DFT results

PBEsol ΔSCF on r2SCAN+rVV10 geometries predicts that a surface Cu atom (bonded to 8 Cu, and to N of the adsorbate; 0.2 Å above the adsorbate-free surface's top heavy atom; one of 2 alike) beside the adsorbed product of the step SiMe3(NMe2) → SiMe3* + NMe2* on bare Cu(100) surface (surface coverage 0.99 nm⁻²) (remark: its lab check passed, but had no case like this; the product may have lower forms) has a Cu 2p3/2 core-electron binding energy (CEBE) from EF on a scale anchored to one measured line of 932.40 eV and a ΔBE(Cu 2p3/2) vs. the substrate peak of -0.42 eV.